{"formula": "clean (111) surface of rhodium", "case": "surface Rh atom (bonded to 9 Rh, and to 2 C of the adsorbate; 0.2 Å above the adsorbate-free surface's top heavy atom) beside intact adsorbed RuCp2, coverage = 1.01/nm2", "xc": "r2SCAN on r2SCAN+rVV10 geometries", "remark": "partly dissociated, with a bond stretched by over 18%; at best metastable, as a reacted form is lower", "Bader charge of Rh (ground state) [e]": 0.07, "Bader charge of Rh (with the core hole, counting its charge) [e]": -0.05}